formula	case	functional	remark	result
amorphous SiO2 with 4.1 OH per nm²	MoCl5 adsorbed on a full inhibitor layer of 2,2,6,6-tetramethyl-3,5-heptanedione (enol) (bound by Hthd + OH* → C11H19O2* + H2O; 1.4 per nm²), 1.45 nm² cell	transition-state theory on r²SCAN+rVV10	not checked against measurements; one patch of a glass that a learned potential made; the reference layer relaxed to a lower form; the slab has a lower form; with estimated vibrations	Arrhenius activation energy of molecular desorption at 400 °C 0.51 eV; log10 of the frequency factor for molecular desorption in s⁻¹ at 400 °C 16.5; log10 of the rate coefficient for molecular desorption in s⁻¹ at 250 °C 11.6; log10 of the rate coefficient for molecular desorption in s⁻¹ at 400 °C 12.7
a-HfO2 slab with 6.7 surface OH per nm²	(diethylamino)trimethylsilane adsorbed, 1.19 nm² supercell	transition-state theory on optB88-vdW//r²SCAN+rVV10	not checked against measurements; one patch of a glass that a learned potential made	Arrhenius activation energy of molecular desorption at 250 °C 1.08 eV; log10 of the rate coefficient for molecular desorption in s⁻¹ at 150 °C 6.2; log10 of the rate coefficient for molecular desorption in s⁻¹ at 250 °C 8.7; log10 of the rate coefficient for molecular desorption in s⁻¹ at 350 °C 10.3; log10 of the rate coefficient for molecular desorption in s⁻¹ at 450 °C 11.5
bare Mo(110) surface	phenylphosphonic acid adsorbed, 1.12 nm² supercell	transition-state theory on rev-vdW-DF2//r²SCAN+rVV10	this method missed its lab check on desorption	Arrhenius activation energy of molecular desorption at 250 °C 3.83 eV; log10 of the rate coefficient for molecular desorption in s⁻¹ at 150 °C -25.6; log10 of the rate coefficient for molecular desorption in s⁻¹ at 250 °C -16.8; log10 of the rate coefficient for molecular desorption in s⁻¹ at 350 °C -10.9; log10 of the rate coefficient for molecular desorption in s⁻¹ at 450 °C -6.7
bare Ru(0001) surface	p-toluidine adsorbed, 1.01 nm² supercell	transition-state theory on rev-vdW-DF2//r²SCAN+rVV10	this method missed its lab check on desorption	Arrhenius activation energy of molecular desorption at 250 °C 3.13 eV; log10 of the rate coefficient for molecular desorption in s⁻¹ at 150 °C -17.4; log10 of the rate coefficient for molecular desorption in s⁻¹ at 250 °C -10.2; log10 of the rate coefficient for molecular desorption in s⁻¹ at 350 °C -5.4; log10 of the rate coefficient for molecular desorption in s⁻¹ at 450 °C -1.9
Cu2O(100) with 5.6 bridging OH per nm² (a model of copper's native oxide)	MoCl5 adsorbed on a full inhibitor layer of aniline (bound by aniline + OH* → C6H6N* + H2O; 4.2 per nm²), 1.43 nm² cell	transition-state theory on HSE06-D3(BJ)//r²SCAN+rVV10	not checked against measurements; its electronic state is in doubt; the adsorbed precursor is ionized, so this holds only at about one per cell; with estimated vibrations	Arrhenius activation energy of molecular desorption at 400 °C 0.65 eV; log10 of the rate coefficient for molecular desorption in s⁻¹ at 250 °C 10.3; log10 of the rate coefficient for molecular desorption in s⁻¹ at 400 °C 11.7; log10 of the rate coefficient for molecular desorption in s⁻¹ at 550 °C 12.5
bare W(110) surface	HfCl4 adsorbed on a full inhibitor layer of (dimethylamino)trimethylsilane (bound by SiMe3(NMe2) → SiC5H14N* + ½ H2; 2.0 per nm²), less one molecule per cell,, 1.48 nm² supercell	transition-state theory on rev-vdW-DF2//r²SCAN+rVV10	not checked against measurements; with estimated vibrations	Arrhenius activation energy of molecular desorption at 250 °C 3.24 eV; log10 of the rate coefficient for molecular desorption in s⁻¹ at 150 °C -20.3; log10 of the rate coefficient for molecular desorption in s⁻¹ at 250 °C -12.9; log10 of the rate coefficient for molecular desorption in s⁻¹ at 350 °C -7.9
bare CoSi2(111) with the surface stacking sequence Si/Co/Si	HfCl4 adsorbed, 1.10 nm² supercell	transition-state theory on rev-vdW-DF2//r²SCAN+rVV10	not checked against measurements	Arrhenius activation energy of molecular desorption at 250 °C 0.67 eV; log10 of the rate coefficient for molecular desorption in s⁻¹ at 150 °C 8.9; log10 of the rate coefficient for molecular desorption in s⁻¹ at 250 °C 10.5; log10 of the rate coefficient for molecular desorption in s⁻¹ at 350 °C 11.5; log10 of the rate coefficient for molecular desorption in s⁻¹ at 450 °C 12.2
amorphous Al2O3 with 7.2 OH per nm²	MoO2Cl2 adsorbed on a full inhibitor layer of (dimethylamino)trimethylsilane (bound by SiMe3(NMe2) + H* → SiC3H9* + C2H7N; 2.7 per nm²), less one molecule per cell,, 1.11 nm² cell	transition-state theory on optB88-vdW//r²SCAN+rVV10	not checked against measurements; one patch of a glass that a learned potential made; the slab has a lower form; with estimated vibrations	Arrhenius activation energy of molecular desorption at 400 °C 1.48 eV; log10 of the rate coefficient for molecular desorption in s⁻¹ at 250 °C 3.1; log10 of the rate coefficient for molecular desorption in s⁻¹ at 400 °C 6.3; log10 of the rate coefficient for molecular desorption in s⁻¹ at 550 °C 8.3
Si(100)-(2×1), with one H on each dimer atom	MoOF4 adsorbed, 1.18 nm² cell	transition-state theory on r²SCAN+rVV10	not checked against measurements; an electron probably moves on adsorption	Arrhenius activation energy of molecular desorption at 250 °C 0.39 eV; log10 of the frequency factor for molecular desorption in s⁻¹ at 250 °C 16.2; log10 of the rate coefficient for molecular desorption in s⁻¹ at 150 °C 11.6; log10 of the rate coefficient for molecular desorption in s⁻¹ at 250 °C 12.5; log10 of the rate coefficient for molecular desorption in s⁻¹ at 350 °C 13.1
amorphous Si2N2O surface terminated with 1.7 NH2, 3.4 OH and 3.4 NH groups per nm²	B2H6 adsorbed, 1.18 nm² supercell	transition-state theory on ωB97M-V//r²SCAN+rVV10	not checked against measurements; one patch of a glass that a learned potential made; the slab has a lower form	Arrhenius activation energy of molecular desorption at 250 °C 0.31 eV; log10 of the rate coefficient for molecular desorption in s⁻¹ at 150 °C 11.2; log10 of the rate coefficient for molecular desorption in s⁻¹ at 250 °C 11.9; log10 of the rate coefficient for molecular desorption in s⁻¹ at 350 °C 12.4; log10 of the rate coefficient for molecular desorption in s⁻¹ at 450 °C 12.7
amorphous Si3N4 surface with 4.3 NH2 nm⁻² and 4.3 NH nm⁻²	HfCl4 adsorbed on a full inhibitor layer of CF3COOH (bound by CF3COOH + NH2* → C2O2F3* + NH3; 3.4 per nm²), less one molecule per cell,, 1.16 nm² supercell	transition-state theory on r²SCAN+rVV10	not checked against measurements; one patch of a glass that a learned potential made; the slab has a lower form; with estimated vibrations	Arrhenius activation energy of molecular desorption at 250 °C 1.06 eV; log10 of the frequency factor for molecular desorption in s⁻¹ at 250 °C 18.3; log10 of the rate coefficient for molecular desorption in s⁻¹ at 150 °C 5.6; log10 of the rate coefficient for molecular desorption in s⁻¹ at 250 °C 8.0; log10 of the rate coefficient for molecular desorption in s⁻¹ at 350 °C 9.7
a-WO3 with 4.1 OH/nm² (W native oxide model)	MoO2Cl2 adsorbed on a full inhibitor layer of bis(dimethylamino)dimethylsilane (bound by SiMe2(NMe2)2 + 2 H* → SiC4H13N* + C2H7N; 2.0 per nm²), 1.46 nm² supercell	transition-state theory on ωB97M-V//r²SCAN+rVV10	not checked against measurements; one patch of a glass that a learned potential made; other bonds change too; with estimated vibrations	Arrhenius activation energy of molecular desorption at 400 °C 0.88 eV; log10 of the rate coefficient for molecular desorption in s⁻¹ at 250 °C 9.2; log10 of the rate coefficient for molecular desorption in s⁻¹ at 400 °C 11.1; log10 of the rate coefficient for molecular desorption in s⁻¹ at 550 °C 12.3
hydroxylated monoclinic ZrO2(-111), with 4.5 bridging OH per nm²	tetrakis(dimethylamido)hafnium adsorbed on a full inhibitor layer of trimethoxy(propyl)silane (bound by Si(nPr)(OMe)3 + H* → SiC5H13O2* + CH4O; 2.3 per nm²), less one molecule per cell,, 1.33 nm² cell	transition-state theory on ωB97M-V//r²SCAN+rVV10	not checked against measurements; with estimated vibrations	Arrhenius activation energy of molecular desorption at 250 °C 2.73 eV; log10 of the rate coefficient for molecular desorption in s⁻¹ at 150 °C -7.4; log10 of the rate coefficient for molecular desorption in s⁻¹ at 250 °C -1.2; log10 of the rate coefficient for molecular desorption in s⁻¹ at 350 °C 3.0
bare Co(0001) surface	bis(ethylcyclopentadienyl)ruthenium adsorbed on a full inhibitor layer of bis(dimethylamino)dimethylsilane (bound by SiMe2(NMe2)2 → SiC6H17N2* + ½ H2; 0.7 per nm²), 1.47 nm² supercell	transition-state theory on optB88-vdW//r²SCAN+rVV10	not checked against measurements; the inhibitors move aside, over an unknown barrier; with estimated vibrations	Arrhenius activation energy of molecular desorption at 250 °C 0.78 eV; log10 of the rate coefficient for molecular desorption in s⁻¹ at 150 °C 8.9; log10 of the rate coefficient for molecular desorption in s⁻¹ at 250 °C 10.7; log10 of the rate coefficient for molecular desorption in s⁻¹ at 350 °C 11.9
bare TiN(100)	(benzene)(1,3-cyclohexadiene)ruthenium adsorbed on a full inhibitor layer of bis(dimethylamino)dimethylsilane (bound by SiMe2(NMe2)2 → SiC4H12N* + C2H6N*; 1.1 per nm²), 1.78 nm² cell	transition-state theory on optB88-vdW//r²SCAN+rVV10	not checked against measurements; its electronic state is in doubt; with estimated vibrations	Arrhenius activation energy of molecular desorption at 250 °C 0.77 eV; log10 of the rate coefficient for molecular desorption in s⁻¹ at 150 °C 8.7; log10 of the rate coefficient for molecular desorption in s⁻¹ at 250 °C 10.5; log10 of the rate coefficient for molecular desorption in s⁻¹ at 350 °C 11.7
AlN(0001) with 3/4 ML NH2 and 1/4 ML NH3 on the top-layer Al atoms	Mo(C6H6)2 adsorbed, 1.00 nm² supercell	transition-state theory on rev-vdW-DF2//r²SCAN+rVV10	not checked against measurements; a structure isn't fully relaxed; the polar slab has an unscreened field	Arrhenius activation energy of molecular desorption at 250 °C 0.41 eV; log10 of the rate coefficient for molecular desorption in s⁻¹ at 150 °C 11.2; log10 of the rate coefficient for molecular desorption in s⁻¹ at 250 °C 12.1; log10 of the rate coefficient for molecular desorption in s⁻¹ at 350 °C 12.8
4H-SiC(0001), with one OH on each top Si atom	(dimethylamino)trimethylsilane adsorbed, 0.98 nm² cell	transition-state theory on optB88-vdW//r²SCAN+rVV10	not checked against measurements; on the hexagonally stacked one of this polytype's two terraces	Arrhenius activation energy of molecular desorption at 250 °C 0.67 eV; log10 of the rate coefficient for molecular desorption in s⁻¹ at 150 °C 9.9; log10 of the rate coefficient for molecular desorption in s⁻¹ at 250 °C 11.4; log10 of the rate coefficient for molecular desorption in s⁻¹ at 350 °C 12.4; log10 of the rate coefficient for molecular desorption in s⁻¹ at 450 °C 13.2
bare Cu(111) surface	bis(ethylcyclopentadienyl)ruthenium adsorbed on a full inhibitor layer of pivalic acid (bound by tBuCOOH → C5H9O2* + ½ H2; 3.4 per nm²), less one molecule per cell,, 1.48 nm² supercell	transition-state theory on r²SCAN+rVV10	not checked against measurements; the inhibitors move aside, over an unknown barrier; with estimated vibrations	Arrhenius activation energy of molecular desorption at 250 °C 0.71 eV; log10 of the frequency factor for molecular desorption in s⁻¹ at 250 °C 18.2; log10 of the rate coefficient for molecular desorption in s⁻¹ at 150 °C 9.8; log10 of the rate coefficient for molecular desorption in s⁻¹ at 250 °C 11.4; log10 of the rate coefficient for molecular desorption in s⁻¹ at 350 °C 12.5
a-TiO2 slab with 4.1 surface OH per nm²	MoO2Cl2 adsorbed on a full inhibitor layer of acetic acid (bound by AcOH + OH* → C2H3O2* + H2O; 4.1 per nm²), less one molecule per cell,, 1.46 nm² supercell	transition-state theory on rev-vdW-DF2//r²SCAN+rVV10	not checked against measurements; one patch of a glass that a learned potential made; with estimated vibrations	Arrhenius activation energy of molecular desorption at 400 °C 0.75 eV; log10 of the rate coefficient for molecular desorption in s⁻¹ at 250 °C 10.7; log10 of the rate coefficient for molecular desorption in s⁻¹ at 400 °C 12.3
a-Ta2O5 slab with 4.7 surface OH per nm²	tricarbonyl(trimethylenemethane)ruthenium adsorbed on a full inhibitor layer of butanethiol (bound by BuSH + OH* → C4H9S* + H2O; 3.1 per nm²), less one molecule per cell,, 1.27 nm² supercell	transition-state theory on optB88-vdW//r²SCAN+rVV10	not checked against measurements; one patch of a glass that a learned potential made; the slab has a lower form; with estimated vibrations	Arrhenius activation energy of molecular desorption at 250 °C 1.14 eV; log10 of the rate coefficient for molecular desorption in s⁻¹ at 150 °C 4.0; log10 of the rate coefficient for molecular desorption in s⁻¹ at 250 °C 6.6; log10 of the rate coefficient for molecular desorption in s⁻¹ at 350 °C 8.3
bare C54-TiSi2(001)	MoCl5 adsorbed on a full inhibitor layer of (dimethylamino)trimethylsilane (bound by SiMe3(NMe2) → SiC3H9* + C2H6N*; 1.3 per nm²), 1.57 nm² cell	transition-state theory on rev-vdW-DF2//r²SCAN+rVV10	not checked against measurements; the slab has a lower form; with estimated vibrations	Arrhenius activation energy of molecular desorption at 400 °C 6.34 eV; log10 of the rate coefficient for molecular desorption in s⁻¹ at 250 °C -41.7; log10 of the rate coefficient for molecular desorption in s⁻¹ at 400 °C -28.1; log10 of the rate coefficient for molecular desorption in s⁻¹ at 550 °C -19.5